With DD-PBE0 on HSE06 geometries, we obtain for the (Ca(Ga) + Fe(Ga)) complex in wurtzite GaN [P63mc] (charge +1, spin 5/2, about Cs symmetry, nucleus: Ga with 4 N at 1.91 to 1.96 Å, 3.23 Å from the atom with the most spin, mean of 2 alike) (remark: the ground state is unsure) a ⁶⁹Ga nuclear quadrupole coupling eQV_zz/h of -15.8 MHz and a spin-up minus spin-down electron count in the atom's Voronoi cell of 0.017 electrons.

Calculations on the point defect S(O) in monoclinic Ga2O3 (charge +3, spin 1/2, on the O site with 3 Ga at a mean 1.91 Å, about C1 symmetry, nucleus: Ga with 5 O at 1.89 to 2.03 Å and 1 S at 2.51 Å, 2.51 Å from the atom with the most spin) with DD-PBE0 on HSE06 geometries (remark: this charge is never the stable one; the sign means little, as η is near 1) yield a ⁶⁹Ga nuclear quadrupole coupling eQV_zz/h of -10.8 MHz.